Calculated properties

* amorphous InGaZnO4 generated with a cooling rate of 270 K/ps, In atom (bonded to 6 O; 2.63 Å from the defect) at interstitial H (charge +1; as a hydroxyl; nearest metals Ga at 2.4 Å, In at 2.6 Å, In at 2.8 Å, Zn at 2.9 Å and Ga at 3.1 Å): LAK on r²SCAN geometries (remark: such values missed their lab check, which had only other elements; a learned potential made the glass) quadrupole coupling constant C_Q of ¹¹⁵In 232 MHz
* surface reaction Ti(CH3CH(CH2)CH3)(CH3)Cl2(ads) → Ti(CH3)Cl2(ads) + CH3CH(CH2)CH3(ads) on Al-terminated γ-TiAl(110): rev-vdW-DF2 (remark: the saddle has no imaginary mode on a rigid slab) Ti–C distance in the transition state, breaking bond 3.82 angstrom, net Bader charge of the adsorbate at the transition state -1.96 e, ZPE difference between transition state and initial state -0.07 eV
* α-PbO2-type TiO2 with 2 Al for Ti and 2 Ta for Ti in 8 formula units, lowest arrangement found, stress-free: GGA-PBEsol (remark: the same calculation in r2SCAN+rVV10 missed its lab check; these methods wrongly put other TiO2 phases below rutile; the α-PbO2-type cell's phonons weren't tested) E − E_rutile -55.5 meV per formula unit
* Mo(110) with 3.6 F per nm² on its terrace, etch step *MoO2F + *F → MoO2F2(g) (the Mo is an adatom, and takes F from the terrace), 1.12 nm² cell: RPBE//r²SCAN+rVV10 (remark: not checked against measurements) activation barrier from the start of the path 0.49 eV, barrier for the reverse step, starting from the adsorbed products 0.37 eV, E_a,overall (largest rise from any state to a later one, incl. desorption) 2.34 eV
* the Σ3 (44-5)/(-2-27)[1-10] asymmetric tilt grain boundary in fcc Ir: LAK + Landauer transport (remark: the same calculation in r2SCAN missed its lab check) RA product 0.585 fΩ m², ⟨R⟩ for electrons impinging from the (44-5) grain 51.6 %, ⟨R⟩ for electrons impinging from the (-2-27) grain 54.9 %, ballistic Landauer conductance per unit area 0.9094 ×10¹⁵ S/m²
* HN(CH3)2 adsorbed on the Al-terminated Al3Ti(110) surface: detailed balance with unit sticking on RPBE//rev-vdW-DF2 (remark: the same calculation in rev-vdW-DF2 missed its lab check on binding energies) log10 k_des (s⁻¹) at 200 °C 12.3, log10 k_des (s⁻¹) at 300 °C 13.0, log10 k_des (s⁻¹) at 400 °C 13.5
* amorphous phase of In-Ga-Zn-O with 1:2:1 cation stoichiometry, O atom (bonded to 1 In, 1 Ga and 1 Zn; 2.98 Å from the defect) at an O vacancy (charge 0; the missing O was bonded to 1 In, 2 Ga and 1 Zn; nearest metals Ga at 1.6 Å, In at 1.7 Å, Ga at 2.1 Å, Zn at 2.5 Å and Zn at 3.6 Å): r²SCAN (remark: not checked against measurements; a learned potential made the glass; with the core hole its sign may differ) O 1s XPS binding energy shift (initial-state approximation) referenced to the mean of all O sites in the defect-free film -0.42 eV, initial-state ΔBE(O 1s) vs. the same atom without the defect -0.37 eV
* InMe2(OiPr) adsorbed on α-cristobalite SiO2(101) with 4.9 single silanols per nm², coverage 0.61 per nm², intact: HSE06-D3//r²SCAN+rVV10 (remark: the same calculation in r2SCAN+rVV10 missed its lab check; counts from the monomer, though the vapour can be largely dimers; at best metastable, as a reacted form is lower in r2SCAN+rVV10) adsorption energy (negative if bound) -1.68 eV
* OH-terminated amorphous HfO2 (6.7 OH nm⁻²), reaction [C4H9S]* + HfCp2Cl2 → Cl* + [C4H9S]Hf(C5H5)2Cl (HfCp2Cl2 = dichlorobis(cyclopentadienyl)hafnium) at a full inhibitor layer of butanethiol (bound by BuSH + OH* → C4H9S* + H2O; 3.3 per nm²), less one molecule per cell,, 1.19 nm² cell: rev-vdW-DF2//r²SCAN+rVV10 (remark: not checked against measurements; in the adsorbed product the ligand only bridges to the surface; one patch of a glass that a learned potential made) ΔE_r for forming the adsorbed products from the non-interacting reactants -0.15 eV
* Al/Co-terminated CoAl(110) with an adlayer of Co atoms, 0.91 nm² cell: RPBE//rev-vdW-DF2 (remark: not checked against measurements; at best metastable in rev-vdW-DF2; lies above a mixture of thinner and denser layers in rev-vdW-DF2; may include the slab's own magnetism) average formation energy per adsorbate at a coverage of 18.6 nm⁻², relative to bulk Co 0.30 eV
* Ga-doped rutile TiO2 with 2 Ga replacing Ti and 1 O vacancy per 16 formula units, lowest arrangement found, stress-free, space group Cm: r²SCAN+rVV10 (remark: not checked against measurements) average Ti–ligand bond length 1.943 angstrom, minimum first-shell bond length R_min of Ti 1.746 angstrom, effective number of neighbours coordinating titanium 5.7, largest deviation of Ti from its ideal lattice site 0.35 angstrom, average Ga–ligand bond length 1.938 angstrom, minimum first-shell bond length R_min of Ga 1.854 angstrom
* formation of the NH3⁺/GaH2⁻ ion pair in electron collisions with free GaH2(NH3) molecules: B2GP-PLYP-D3(BJ)//ωB97X-D3(BJ) (remark: not checked against measurements) thermochemical threshold at 0 K 9.67 eV
* N2H4(ads) → 2 NH2(ads) on Rh(111) with 4.0 preadsorbed Cl atoms per nm², 1.01 nm² cell: rev-vdW-DF2 (remark: this method missed its lab check on clean surfaces' barriers; any barrier to entering the layer is left out) saddle-point energy with respect to the gaseous reactant -1.15 eV
* amorphous phase of In-Ga-Zn-O with 2:1:3 cation stoichiometry, Ga atom (bonded to 5 O; to 4 O without the defect; 3.12 Å from the defect) at an O vacancy holding one H (charge +1; as H on metal; the missing O was bonded to 1 In and 2 Zn; nearest metals Zn at 2.0 Å, Zn at 2.2 Å, In at 2.5 Å, Zn at 3.0 Å and In at 3.1 Å): LAK on r²SCAN geometries (remark: such values missed their lab check; a learned potential made the glass) gallium-71 quadrupolar coupling C_Q 13.9 MHz
* clean β-Si3N4(0001) slab, surface Si atom (bonded to 3 N, and to O of the adsorbate; 0.2 Å below the adsorbate-free surface's top heavy atom) beside reacted O3 (split into O (on Si) and O2 (on N and Si)), coverage 0.67 per nm²: PBEsol ΔSCF on r²SCAN+rVV10 geometries (remark: its lab check passed, but had no case like this; the surface is metastable, as it has a lower form; other products may be lower) Si 2p3/2 XPS peak position on a binding-energy scale zeroed at the adsorbate-free surface's vacuum level and calibrated with one measured line 106.36 eV, Si 2p3/2 chemical shift referenced to the substrate's own Si 2p3/2 line -0.37 eV
* asymmetric 48.9° grain boundary (1 -4 0)/(-10 -2 7) (Σ51) in CsCl-type RuAl: RPBE (remark: not checked against measurements) γ_GB 1.6 J m⁻²
* AlMe2Cl adsorbed on GaAs(100)-(2×2), ending in As-S pairs, coverage 0.78 per nm², intact: rev-vdW-DF2//r²SCAN+rVV10 (remark: not checked against measurements; counts from the monomer, though the vapour can be largely dimers) adsorption energy (negative if bound) -1.16 eV
* gaseous Ru(allyl)2(CO)2, name: bis(allyl)dicarbonylruthenium: binary-encounter-Bethe (BEB) theory on Hartree-Fock orbitals with an ωB97M-V threshold (remark: not checked against measurements; Hartree-Fock's electronic state may differ from DFT's) total electron-impact ionization cross section Q_ion(10 eV) 0.403 Å², total electron-impact ionization cross section Q_ion(12 eV) 1.41 Å², total electron-impact ionization cross section Q_ion(15 eV) 3.50 Å², total electron-impact ionization cross section Q_ion(20 eV) 8.01 Å², total electron-impact ionization cross section Q_ion(30 eV) 15.7 Å², total electron-impact ionization cross section Q_ion(50 eV) 22.5 Å²
* clean tungsten (110) surface, reaction MoCl5 → MoCl4* + Cl* at a full inhibitor layer of 2,2,6,6-tetramethyl-3,5-heptanedione (enol) (bound by Hthd → C11H19O2* + ½ H2; 1.3 per nm²), less one molecule per cell,, 1.48 nm² cell: r²SCAN+rVV10 (remark: not checked against measurements; an unconfirmed saddle) ΔE‡ relative to the separated reactants -6.91 eV, change in transition-state energy on inhibition, inhibited minus uninhibited, most favourable site on each surface -0.15 eV
* formation of OH* and C* from COH* on the Si-terminated (021) facet of TiSi2 in the C49 structure (axis convention a < c < b): harmonic transition-state theory on RPBE//rev-vdW-DF2 log10 k_fwd (s⁻¹) at 200 °C 8.9, log10 k_fwd (s⁻¹) at 300 °C 9.5, log10 k_fwd (s⁻¹) at 400 °C 9.9, log10 k_b (s⁻¹ per site, unit coverages) at 300 °C -5.1
* fluorinated monoclinic ZrO2(-111), with 18.0 F per nm², ligand transfer F* + HI → I* + HF, which hands I to a top Zr atom (originally bonded to 5 F and 3 O), 1.33 nm² cell: r²SCAN+rVV10 (remark: the starting site has a lower form; the surface is metastable, as it has a lower form) d(I–Zr) of the new bond in the product 2.78 angstrom
* gas-phase dissociative ionization e⁻ + GeMe2(iPr) → GeMe(iPr) + CH3⁺ + 2 e⁻: PBE0-D3(BJ)//ωB97X-D3(BJ) (remark: not checked against measurements) thermochemical threshold at 0 K 12.15 eV
* pseudomorphic Al0.5Ga0.5N layer on a GaN(0001) substrate, mean line of the regular Al atoms inside the Al0.5Ga0.5N in a stack: HSE06 ΔSCF (remark: one small model of the interface; the alloy is an ordered stand-in) binding energy E_b of aluminum 2p electrons from the top of the GaN valence band, anchored to one experimental line 71.69 eV
* neutral Nb atom interacting with a neutral Pt atom in vacuum, lowest electronic state found, relative to the separate atoms: scalar-relativistic PBE0 (remark: not checked against measurements) interaction energy at a separation of 0.8 Å 670.5 eV, interaction energy at a separation of 0.9 Å 399.0 eV, interaction energy at a separation of 1 Å 240.6 eV
* diamond cubic silicon in Fd-3m, Ti at an interstitial site, charge +1, 3 unpaired electrons, no free-carrier scattering, 1e20 defects/cm³, 300 K, relaxation-time approximation: PBEsol (partly with r²SCAN force constants) + T-matrix and Boltzmann transport (remark: the same calculation in r2SCAN missed its lab check on dopants that give free carriers; leaves out scattering by the defect's spin or reorientation) vibrational frequency below which modes carry 50% of the phonon heat flux 1.6 THz, MFP at the 50% point of the phonon thermal conductivity accumulation function 1400 nm
* an isolated pair of neutral Cr and Au atoms, lowest electronic state found: scalar-relativistic r²SCAN energy of the next electron configuration found above the lowest at 0.3 Å separation 0.22 eV, energy of the next electron configuration found above the lowest at 0.35 Å separation 0.71 eV, energy of the next electron configuration found above the lowest at 0.4 Å separation 0.36 eV, energy of the next electron configuration found above the lowest at 0.45 Å separation 0.64 eV, energy of the next electron configuration found above the lowest at 0.5 Å separation 0.61 eV, energy of the next electron configuration found above the lowest at 0.6 Å separation 0.36 eV
* HfF4(100) slab, reaction Hf* + PMe3(g) → Hf(PMe3)* at a top Hf atom (originally bonded to 6 F), 1.52 nm² cell: rev-vdW-DF2//r²SCAN+rVV10 (remark: not checked against measurements) energy change on ligand uptake -1.54 eV
* 1.3×10²¹ cm⁻³ Sb-doped SiC (polytype 4H, P63mc, C-site dopant fraction 2.78%), periodic array of neutral dopants, site beside 4 Si (hexagonal), at the undoped r2SCAN lattice, site symmetry 3m, no spin-orbit coupling: LAK on r²SCAN geometries (remark: not checked against measurements; another form is close in energy, and other methods may prefer it; the valence band edge is ill-defined) theoretical mean energy of the Sb p level in the gap (above the valence band edge) 0.13 eV, theoretical bottom of the Sb p level in the gap (above the valence band edge) -0.64 eV, theoretical top of the Sb p level in the gap (above the valence band edge) 0.69 eV, occupation of the Sb p level between the VBM and CBM 100 %, share on Sb of the Sb p level in the gap 32 %
* fragmentation of adsorbed SiH3SiH into SiH3 and SiH adspecies on Si-terminated t-MoSi2(112): r²SCAN+rVV10//rev-vdW-DF2 (remark: not checked against measurements; the surface itself rearranges) ΔE of reaction with adsorbates at infinite separation -0.37 eV
* gas-phase dissociative electron attachment e⁻ + GeH2(OMe) → GeH2 + OCH3⁻: ωB97M-V//ωB97X-D3(BJ) (remark: not checked against measurements) thermochemical threshold at 0 K 1.05 eV
* cluster of 5 Au atoms on Cu(111), lowest heaped or upright form: r²SCAN+rVV10 minimum intra-cluster Au-Au bond length 2.69 angstrom, shortest bond length to surface Cu 2.48 angstrom, net Bader charge of the cluster -1.06 e, Hirshfeld-partitioned net spin moment on the supported cluster 0.0 μ_B, adhesion energy from a single-point free-cluster reference at the supported geometry (positive if bound) 9.65 eV
* Ru(0001) slab with an ordered (2×2) overlayer of O adatoms in threefold hcp positions (¼ monolayer), N atom (bonded to N, and to Ru of the surface) of intact adsorbed N2O, coverage 0.99 per nm²: PBEsol ΔSCF on r²SCAN+rVV10 geometries (remark: not checked against measurements; at best metastable, as a reacted form is lower) N 1s binding energy shift relative to N bonded to N in gas-phase N2O, after adding the work function of the adsorbate-free surface -2.70 eV